Formula, Symmetry, System, Method, Remark, Result
VPd intermetallic, P4/mmm, -, r2SCAN, -, "near-Fermi-level density of states (DOS, window half-width ≈ 0.2 eV) 0.891 states/eV per atom; ⟨v_F⟩ 3.979 10⁵ m/s; Voigt–Reuss–Hill shear modulus 99.39 GPa; modulus of elasticity (Hill average) 258.5 GPa; elastic stiffness constant C11 428.0 GPa; elastic stiffness constant C12 71.07 GPa"
In3Ga5Se8, P3m1, -, rVV10, -, calculated HOMO-LUMO gap 0.018 eV
Zr₄NbAu₃ intermetallic, P4/mmm, "Au-site In (8-fold site), 1 of 12 replaced", r2SCAN, -, unit-cell edge length a 3.320 Å; mean dopant–neighbour distance over the 8 closest atoms 3.041 Å; relative change in volume per atom 0.750 %
Sc₃RhNi₂ intermetallic, P4/mmm, "(101) face, 9.0 Å slab", PBEsol, -, WF 3.61 eV
TiMo₈ intermetallic, C2/m, -, PBEsol, -, "near-Fermi-level density of states (DOS, window half-width ≈ 0.2 eV) 0.567 states/eV per atom"
PdNiSn₂ intermetallic, P-3m1, "(10-10) face, 10.4 Å slab", BEEF-vdW, doubtful: it includes the strain energy of another functional's geometry, specific surface energy 0.94 J m-2
RuPtNiAl3, P4mm, "(110) surface, 4.3 Å film", r2SCAN, -, average nearest-neighbor distance 2.487 Å; z_max − z_min of the slab's atomic positions 2.154 Å; shortest interatomic contact 2.433 Å
Ti3W2Zn, P4/mmm, "(110) surface, 9.0 Å film", WC, -, WF 4.17 eV
AsTe, Fm-3m, -, r2SCAN, -, unit-cell edge length a 5.902 Å; ρ 6.544 g/cm³; average nearest-neighbor distance 2.951 Å; average bond length from Te to its 6 closest atoms 2.951 Å
SrCaGe (strontium calcium germanide), P4/nmm, "(100) face, 12.2 Å slab", PBEsol, -, E_vac − E_VBM 2.88 eV
Mg4In3Ga, P4/mmm, "(110) surface, 11.3 Å film", LDA, -, WF 4.17 eV
Cr₄GeSe₈, F-43m, "neutral native Se interstitial, 26-atom supercell, elemental reference states", PBEsol, -, ΔE_f 1.37 eV
MoRuGe (molybdenum ruthenium germanide), -, "(11-20) surface slab, approximately 8 Å thick, indexed in the ordered unit cell, with Co on the outermost Ru sites", HSEsol, -, calculated E_gap 0.00 eV
V₄InC₂As, P-6m2, "vanadium-site Cr (site 2 of 2), 1 of 16 replaced", r2SCAN+rVV10, -, substitution energy 1.23 eV
InGaSTe, P-3m1, "nanosheet, 3 ML", HSE06+D3, -, calculated minimum vertical band gap 0.618 eV
Mg2Zn3S3Te2, R3m, "(11-20) surface, 8.2 Å film", HSEsol, -, calculated E_gap 2.96 eV